Simulation summary

Crystal; Case; Functional; Remark; net Bader charge of the tantalum atom under attack [e]; Bader charge q(O) of the leaving atom [e]
amorphous Ta2O5; reaction Ta-O + H2 → Ta-H + H-O of one molecule with one Ta-O bond, at one 2.05 Å bond picked as typical, with the attacked Ta bonded to 6 O, and the leaving O to 3 Ta at angles of 108° and 124° to the bond, before the molecule comes; r²SCAN+rVV10; a learned potential made the glass; 2.92; -1.26